Computed values

Crystal; Space group; System; Functional; Remark; ΔHf [eV per atom]; measured
hexagonal ordered Ge1.5Si1.5N4; P-6; -; DFT (PBE); doubtful: it includes the strain energy of another functional's geometry; -0.56; -
alpha-quartz SiO2; P3221; -; DFT (PBE); doubtful: it includes the strain energy of another functional's geometry; -2.80; formation enthalpy -910.7 kJ/mol (alpha quartz, single crystal, 298.15 K)
orthorhombic YIn2GaN4; Pmm2; -; DFT-LDA; doubtful: it includes the strain energy of another functional's geometry; -0.54; -
orthorhombic MnFePtNi5; Imma; -; DFT (PBE); -; -0.16; -
monoclinic ordered Mn2Ga0.5Al0.5P2; C2/m; -; WC; doubtful: it includes the strain energy of another functional's geometry; -0.27; -
ZrMoC2; P4/mmm; -; MACE-MPA-0 (machine-learned potential); -; -0.30; -
orthorhombic TlGaTi2S6; Pmm2; -; DFT (PBEsol); -; -0.78; -
orthorhombic ordered RuGe0.5Si0.5; Pmn21; -; PET-OMat-S (machine-learned potential); -; -0.38; -
monoclinic ZnCdV2O7; C2/m; 67% unlike-species pairs, C2 ordering; r2SCAN meta-GGA; doubtful: it includes the strain energy of another functional's geometry; -2.21; -
trigonal AuCuSn2; P-31m; -; DFT (PBEsol); -; -0.14; -
Re2N3F3; C2; -; rev-vdW-DF2; doubtful: it includes the strain energy of another functional's geometry; -1.00; -
Ta3Mn3Al2; R3m; -; rSCAN; doubtful: it includes the strain energy of another functional's geometry; -0.09; -
PtNi3; C2/m; spins ferromagnetic; r2SCAN meta-GGA; doubtful: it includes the strain energy of another functional's geometry; -0.06; -
orthorhombic ordered Ta0.5Nb0.5N; Pmm2; -; DFT-LDA; -; -1.84; -
Al4HfC4; P-3m1; -; RPBE; doubtful: it includes the strain energy of another functional's geometry; -0.35; -
cubic Pb2ZrRuO6; Fm-3m; -; DFT (PBEsol); -; -1.77; -
orthorhombic AlB3As4; Imm2; -; PET-MAD-S 1.6 (machine-learned potential); doubtful: it includes the strain energy of another functional's geometry; 0.39; -
orthorhombic Ti2NiSi6; Immm; -; MACE-MPA-0 (machine-learned potential); -; -0.29; -
tetragonal rutile vanadium dioxide; -; ferromagnetic; PW91; -; -2.36; VO2 (tetragonal, P42/mnm): formation enthalpy -713 kJ/mol
hexagonal Co3Cd3Al7; P63/mmc; -; DFT (PBE); -; -0.13; -
tetragonal ordered Sr0.5Ca0.5SnO3; P4/mmm; -; MACE-MPA-0 (machine-learned potential); -; -2.29; -
rhombohedral PtAuHg2Ge2; R-3m; -; SevenNet-l3i5 (machine-learned potential); -; -0.08; -
tetragonal Mn5B2P; I4/mcm; -; DFT (PBE); -; -0.47; -
MoReSe4; Cm; -; DFT-LDA; doubtful: it includes the strain energy of another functional's geometry; -0.43; -